PBEsol gives cubic BaWO3 in #221 a cell volume per atom of 13.0 Å3/atom.

PBEsol predicts that monoclinic ZrCoGe2Si2 in #5 has a cell volume per atom of 15.0 Å3/atom.